[HSE06 hybrid DFT] monoclinic Pd-Cu-In compound Pd8Cu2In (C2/m), (100) slab, 19.8 Å thick film: computed electronic band gap = 0.0 eV
[PET-OMAD-S (machine-learned potential)] orthorhombic lead silicide (PbSi4) (Imm2): volume = 23 Å³ per atom
[r²SCAN+D3(BJ)] monoclinic Cd4S3Se (Pm), neutral cadmium vacancy (site 2 of 4), 32-atom simulation cell, with respect to the elemental phases: defect formation enthalpy ΔH_f = 4.6 eV
[r²SCAN+SOC] CsZn4As3 (P4/mmm), neutral As vacancy (4-fold site), 32-atom cell, from the pure elements: defect formation enthalpy ΔH_f = 2.3 eV
[DFT (PBEsol)] Ba4SiCl4 (C2/m): formation energy = -1.9 eV/atom
[HSE06 hybrid DFT] orthorhombic sodium ozonide (Imm2), (110) slab, 13.4 Å thick film (remark: doubtful: the cells may differ in a second way, such as a distortion that only some of them made, so their differences needn't come from the stated change): near-Fermi-level density of states (DOS, window half-width ≈ 0.2 eV) = 0.242 states/eV per atom
[DFT-LDA] PdAuSnSb (P3m1) (remark: doubtful: it includes the strain energy of another functional's geometry): formation energy = -0.3 eV/atom
[r2SCAN meta-GGA] tetragonal copper zinc aluminum selenide (Cu2ZnAlSe4) (I-42m), neutral interstitial selenium, supercell size: 32 atoms: near-Fermi-level density of states (DOS, window half-width ≈ 0.4 eV) = 0.469 states/eV per atom
[SCAN+rVV10] triclinic rubidium gallium fluoride (RbGaF3) (P-1) (remark: doubtful): electron band mass = 1.05 m0
[HSE06 hybrid DFT] hexagonal La-Ag-Zn compound LaAg3Zn2 (P63/mmc), (10-10) slab, 7.9 Å thick film (remark: doubtful: the cells may differ in a second way, such as a distortion that only some of them made, so their differences needn't come from the stated change): work function = 4.1 eV
[r2SCAN meta-GGA] monoclinic potassium gold sulfide (KAuS3) (C2/c), (001) slab, 6.9 Å thick film: computed direct gap E_g,dir = 2.426 eV
[PBEsol+D3(BJ)] trigonal Hg-Bi compound HgBi2 (P-3m1), (10-11) slab, 9.4 Å thick film (remark: doubtful: it includes the strain energy of another functional's geometry): surface formation energy = 0.7 J/m2
[MACE-MPA-0 (machine-learned potential)] triclinic V9Te7Se (P1): Debye temperature from elastic constants = 252.0 K
[r²SCAN+rVV10] tetragonal cesium sodium antimonide (CsNaSb) (I4/mmm), (100) slab, 8.2 Å thick film: surface formation energy = 0.4 J/m2
[HSE12s] tetragonal Y-Ru-Ni compound Y2RuNi (P4/mmm), lanthanum incorporated on the yttrium sublattice, 1 in every 16 substituted: near-Fermi-level density of states (DOS, window half-width ≈ 0.4 eV) = 0.345 states/eV per atom
[DFT-LDA] orthorhombic Ru-Ga-Al compound Ru3Ga2Al (Cmmm), (010) slab, 12.7 Å thick film: work function = 5.0 eV
[DFT (PBEsol)] Mg4Pd5Bi4 (R3m), neutral Mg interstitial, 52-atom cell: near-Fermi-level density of states (DOS, window half-width ≈ 0.4 eV) = 0.336 states/eV per atom
[r2SCAN meta-GGA] tetragonal silver copper tin selenide (Ag2CuSnSe4) (I-4), cobalt incorporated on the copper sublattice, 1 in every 4 substituted: near-Fermi-level density of states (DOS, window half-width ≈ 0.4 eV) = 0.473 states/eV per atom, spin polarization around the Fermi energy = 2.62 %, net spin magnetic moment per cell = 2.907 Bohr magnetons, max. atomic spin moment m_s = 2.339 Bohr magnetons
[HSE06 hybrid DFT] hexagonal Nb2BAs (P63/mmc), (11-20) slab, 8.4 Å thick film: near-Fermi-level density of states (DOS, window half-width ≈ 0.2 eV) = 0.393 states/eV per atom
[r²SCAN+SOC] hexagonal ZrTiCSe (P63mc), neutral titanium-on-zirconium antisite, supercell size: 32 atoms: near-Fermi-level density of states (DOS, window half-width ≈ 0.4 eV) = 0.295 states/eV per atom
[r2SCAN meta-GGA] tetragonal Ba-Mg-Au compound BaMg2Au2 (I4/mmm), neutral interstitial gold, supercell size: 25 atoms: maximum displacement of a host atom from its unrelaxed position = 0.661 Å
[HSE06 hybrid DFT] Sc2Bi2Sb2Te9, neutral tellurium vacancy (site 3 of 9) in a sheet, supercell size: 30 atoms: computed maximum bandgap in the neighbourhood of the Fermi energy = 0.361 eV, computed E_LUMO − E_HOMO = 0.282 eV
[r2SCAN meta-GGA] tetragonal silver indium telluride (I-42d), phosphorus incorporated on the tellurium sublattice, 1 in every 16 substituted: unit-cell parameter a = 6.481 Å, lattice constant c = 12.70 Å, average nearest-neighbor distance at the 4-coordinate dopant site = 2.477 Å, change in cell volume per atom = -2.405 %
[DFT-LDA] monoclinic mercury lead bromide (HgPb2Br4) (C2/m), neutral bromine-on-mercury antisite, 35-atom simulation cell, with respect to the elemental phases (remark: doubtful: it includes the strain energy of another functional's geometry): defect formation enthalpy ΔH_f = -0.2 eV
[HISS] monoclinic Pd-Ag compound Pd5Ag (C2/m): volume = 15 Å³ per atom
[MS-PBEl] La2Pt3SnSi4 (P-4m2), neutral Pt vacancy (5-fold site), 30-atom cell: near-Fermi-level density of states (DOS, window half-width ≈ 0.4 eV) = 0.327 states/eV per atom
[HSE03] rock-salt ZnO (Fm-3m): computed direct gap E_g,dir = 3.620 eV [observed: ZnO (P63mc): band gap = 3.2 eV (bulk)]
[r²SCAN+rVV10] monoclinic Cr-Ga compound Cr3Ga4 (C2/m), antimony incorporated on the chromium sublattice (next to 5 Cr and 7 Ga), 1 in every 18 substituted: spin polarization around the Fermi energy = 3.90 %, net spin magnetic moment per cell = 56.67 Bohr magnetons, max. atomic spin moment m_s = 3.584 Bohr magnetons
[r2SCAN meta-GGA] tetragonal SrRu2GeAs (I4mm), (100) slab, 6.3 Å thick film: mean distance to the closest neighbouring atom = 2.576 Å, z_max − z_min of the slab's atomic positions = 4.561 Å, minimum atomic pair distance r_min = 2.369 Å
[r2SCAN meta-GGA] trigonal In2PSb (P-3m1), (10-10) slab, 6.9 Å thick film: work function = 4.1 eV
[PBEsol+D3(BJ)] PbFCl-type BaFI, sulfur incorporated on the fluorine sublattice, 1 in every 8 substituted: net spin magnetic moment per cell = 0.959 Bohr magnetons, max. atomic spin moment m_s = 0.474 Bohr magnetons
[BEEF-vdW] trigonal La-Ag-In compound La2AgIn3 (P3m1), neutral lanthanum vacancy (site 2 of 2), 36-atom simulation cell, with respect to the elemental phases (remark: doubtful: it includes the strain energy of another functional's geometry): defect formation enthalpy ΔH_f = 2.4 eV